DFT results

We ran MACE-MPA-0 (machine-learned potential) on orthorhombic GdScO₃ (Pnma) and found that its formation energy is -3.7 eV atom⁻¹.
When the (11-20) surface of In2CS (P3m1) (3.8 Å film) is calculated with GGA-PBE, the E_surf is 0.6 J m⁻².
We ran vdW-DF-cx on Mn_{Al} (site 2 of 2) in rhombohedral BiRuAl₂O₆ (R3) (dopant: Mn, 12.5%) (remark: doubtful) and found that its DOS within ~0.4 eV of E_F is 0.344 states/eV per atom and its spin polarization P close to the Fermi level is -49.24 %.
We ran LDA on tetragonal ZrGeSb (P4/nmm) and found that its DOS within ~0.4 eV of E_F is 0.352 states/eV per atom.
We ran GGA-PBEsol on the (010) face of monoclinic Y₂ScGaN₄ (Cm) (8.1 Å slab) and found that its EA is 2.8 eV.
When the (001) surface of HfGeO4 (P2/c) (4.9 Å film) is calculated with WC, the VBM depth below vacuum is 5.5 eV.
When cubic BaSnO₃ is calculated with PBE+D3(BJ) (remark: doubtful: the smearing may have much effect on the result), the bulk modulus B_0 is 120 GPa. In the lab, it shows a bulk modulus of 145.87 GPa (ceramic, 298 K, 95% dense, derived from measured E and G).
We ran GGA-PBE on ZrTaCN (P3m1) and found that its DOS within ~0.2 eV of E_F is 0.217 states/eV per atom and its mean Fermi speed is 5.345 10⁵ m/s.
When the (100) face of orthorhombic Ni₂CuSn (Ama2) (6.4 Å slab) is calculated with GGA-PBEsol, the E_surf is 1.4 J m⁻².
We ran LDA on a sheet of monoclinic MoSeTe (Cm) (2 monolayers) (remark: doubtful) and found that its VBM depth below vacuum is 4.4 eV.
We ran GGA-PBE on the (110) face of tetragonal CrAu₄ (I4/m) (4.6 Å slab) and found that its E_surf is 1.0 J m⁻².
We ran BLYP on the (11-20) surface of O3-type NaCrS2 (R-3m) (3.5 Å film) and found that its calculated band gap is 0.0 eV.
When the (11-20) surface of InAlPAs (R3m) (8.2 Å film) is calculated with GGA-PBE, the average distance from each atom to its closest neighbor is 2.451 Å, the geometric slab thickness excluding atomic radii is 7.171 Å and the shortest nearest-neighbor distance is 2.365 Å.
When neutral V_{Si} in HP3-SiS₂ (30-atom cell, Si-rich growth conditions) is calculated with PET-OMAD-S (machine-learned potential), the E_f is 4.1 eV.
We ran LDA on the (11-20) face of trigonal Ge₂SbAuTe₅ (P3m1) (8.5 Å slab) (remark: doubtful: it includes the strain energy of another functional's geometry) and found that its E_surf is 0.5 J m⁻².
When tetragonal LiFe₂ZnAs₂ (P4mm) is calculated with GGA-PBE, the DOS within ~0.4 eV of E_F is 0.615 states/eV per atom.
We ran GGA-PBEsol on trigonal Al₂InGa₃N₆ (P31m) and found that its bulk modulus B_0 is 183 GPa.
When monoclinic B₄N₃P (Cm) is calculated with GGA-PBE, the bulk modulus B_0 is 277 GPa.
When neutral V_{O} (site 5 of 6) in orthorhombic ordered Ti₀.₇₅Zr₀.₂₅O₂ (Pmm2) (calculated in a cell of 48 atoms) is calculated with GGA-PBEsol, the mean outward displacement of first-shell atoms from the defect site is 0.084 Å and the largest host-atom relaxation distance is 0.339 Å.
We ran GGA-PBE on tetragonal ordered BaSe₀.₅S₀.₅ (P4/mmm) and found that its bulk modulus B_0 is 39 GPa.
When the (001) face of monoclinic ordered Ge₀.₄Si₀.₆ (C2/m) (10.7 Å film with H-terminated surfaces) is calculated with r²SCAN, the VBM depth below vacuum is 5.0 eV.
When a sheet of triclinic MnReS₄ (P-1) (2 monolayers) is calculated with LDA (remark: doubtful), the cleaving energy is 0.3 J m⁻².
When cubic CsRbSnCl₆ (F-43m) is calculated with r²SCAN (remark: doubtful), the hole effective mass (harmonic mean over directions) is 1.737 mₑ.
We ran WC on the (110) surface of CsCl-type CsBr (Pm-3m) (18.0 Å film) (remark: doubtful: it includes the strain energy of another functional's geometry) and found that its E_surf is 0.1 J m⁻².